Computed values

NaLaTi2O6 [Cmcm] / r2SCAN meta-GGA / electronic permittivity by r2SCAN: 5.81
Ta8W4AsS23 [Cm] / r2SCAN meta-GGA / bulk modulus: 43 GPa
ferrous titanate (FeTiO3) [P-1] / r2SCAN+U / shear modulus: 67 GPa / Young's modulus: 178 GPa
CrTi2VN4 [I-4m2], (001) slab / r2SCAN meta-GGA / surface energy: 1.5 J/m²
NiCoTe4 [P2/m] / r2SCAN meta-GGA / density: 7.65 g/cm³ / energy above competing phases: 59 meV/atom / cohesive energy: 3.22 eV/atom / states at Fermi level: 0.56 per eV per atom
CsAg2I3 [Pnma] / r2SCAN+rVV10 / net moment: 0.0 μB per atom
Mo13C10 [Imm2], (001) slab, slab: large / RPBE / adsorption energy of H by RPBE: -0.09 eV / adsorption energy of CO by RPBE: -0.69 eV / adsorption energy of H less that of CO by RPBE: 0.60 eV
Zn2GeTe4 [I-4], (001) surface / r2SCAN meta-GGA / surface energy: 0.4 J/m²
Ti5AlPb2 [P4/mmm] / r2SCAN meta-GGA / bulk modulus: 87 GPa
Lu5Co6Ni5 [Imm2], Vac_Ni^{×}, Ni-rich / r2SCAN meta-GGA / defect formation energy: 0.1 eV
MgPtMoO6 [P-42_1m], K_i / the study of a defect (r2SCAN, against HSE06's band edges, with one trapped carrier's self-interaction removed) / defect's formation energy in mid-gap, under the growth that favours it: 5.86 eV
Ge10O17 [P1] / r2SCAN meta-GGA / net moment: 0.0 μB per atom